Simulation summary

Hf2ON2 (space group C2/m) was studied in r2SCAN, where its enthalpy of formation equals -2.4 eV per atom.
Within r2SCAN, Ca2Pt2Ge3 (space group Cmcm) is found to have a bare conduction-electron plasma energy Ep of 3.11 eV, a minimum Drude plasma frequency over polarization directions of 2.51 eV, a first (lowest) plasmon energy of 14.26 eV, an absorptance averaged over the solar spectrum in the opaque limit of 53 %, a daylight transmission at 10 nm thickness of 26 % and a hyperbolic bandwidth of 0.00 eV.
CsLiMgS2 (space group C2/m) was studied in r²SCAN+rVV10, where its E_hull equals 21 meV/atom, its cohesive energy (E_coh) equals 3.67 eV per atom and its volumetric mass density equals 3.07 g/cm^3.
ScAgSi (space group Pnma) was studied in r2SCAN, where its (ρλ)_max (worst transport axis) equals 239 ×10⁻¹⁶ Ω m².
Within r2SCAN, UCTe (space group P4/nmm) is found to have an average volume per atom of 21 Å³/atom.
Ti6Nb2V (space group C2/m) was studied in r2SCAN, where its Ti 3d partial density of states at the Fermi level per eV per Ti atom equals 1.10, its Nb 4d partial density of states at the Fermi level per eV per Nb atom equals 0.98 and its V 3d partial density of states at the Fermi level per eV per V atom equals 0.64.
Within r²SCAN+rVV10, Y8CAs3Se3 (space group R-3m) is found to have a mean Bader basin volume V_Bader of Y of 18.3 Å³, a mean Bader basin volume V_Bader of C of 22.6 Å³, a mean Bader basin volume V_Bader of As of 34.1 Å³ and a mean Bader basin volume V_Bader of Se of 32.9 Å³.
Sc6Co7Al16 (space group Fm-3m) was studied in r2SCAN, where its distance between the nearest cobalt and aluminum atoms equals 2.45 Å and its distance between the nearest scandium and aluminum atoms equals 2.87 Å.
Nb5Au4Si4 (space group I4/m) was studied in r2SCAN, where its 450 nm reflectance equals 49 %, its 550 nm reflectance equals 49 %, its 633 nm reflectance equals 51 % and its 650 nm reflectance equals 52 %.
Within r²SCAN+U+rVV10, Rb3CuMn2Br9 (space group P-3m1) is found to have a calculated VBM–CBM gap of 0.0 eV.
Li2TeI6 (space group R-3) was studied in r²SCAN+rVV10 shifted to the HSE06 gap, where its refractive index at 589 nm (E ⊥ c) equals 3.30 and its c-axis refractive index at 589 nm equals 3.17.
Within r2SCAN, VZn8 (space group I4/mmm) is found to have a volume dependence of the magnetic moment, ∂ln m/∂ln V of 1.80 and a bulk modulus of elasticity of 94.2 GPa.